crystal; symmetry; case; method; remark; result
antiperovskite Fe₃GaN; -; -; PBE; doubtful; mean density of states in a window of roughly ±0.2 eV centred on EF 0.682 states/eV per atom
KScNb2O6; P4/mmm; at 15 GPa; PBE; -; mean density of states in a window of roughly ±0.2 eV centred on EF 0.462 states/eV per atom
trigonal Pr₂O₃ (praseodymium sesquioxide); P3̄m1; -1% uniaxial strain along [0001]; WC; -; "mean density of states in a window of roughly ±0.2 eV centred on EF 1.873 states/eV per atom; spin polarization near EF 100 %; maximum local spin moment 1.907 μB"
orthorhombic BSb₃As₄; Amm2; -; PBEsol+D3; -; mean density of states in a window of roughly ±0.2 eV centred on EF 0.323 states/eV per atom
orthorhombic TaRuO₄; Cmmm; on the lattice of TaNbO4; PBEsol; -; mean density of states in a window of roughly ±0.2 eV centred on EF 0.587 states/eV per atom
rhombohedral PdHfO₃; R3̄; -; r²SCAN; -; mean density of states in a window of roughly ±0.2 eV centred on EF 1.060 states/eV per atom
HfZrN2; P4/nmm; +3.6% shear strain between [100] and [001]; PBEsol; -; "mean density of states in a window of roughly ±0.2 eV centred on EF 0.298 states/eV per atom; strain energy 6.048 meV atom⁻¹; shear stress τ 4.522 GPa"
orthorhombic TiMoSi₄; F222; +2% uniaxial strain along [100]; PBEsol; -; "mean density of states in a window of roughly ±0.2 eV centred on EF 0.391 states/eV per atom; strain energy 5.968 meV atom⁻¹; uniaxial stress (tension positive) 7.133 GPa"